We ran Stillinger-Weber (force field) on Cd8SSe4Te3 (space group P3m1) and found that its bulk modulus B is 49 GPa. When GeSeSnTe (space group R3m) is calculated with DFT-LDA, the bulk modulus B is 46 GPa. When CuO6Sn2Zn (space group Cm) is calculated with MACE-MPA-0+D3(BJ) (machine-learned potential) (remark: doubtful: it relaxed to a cell whose proportions differ from the given one's by over 8%), the bulk modulus B is 74 GPa. When KS2Y (space group R-3m) is calculated with DFT (PBEsol), the bulk modulus B is 47 GPa.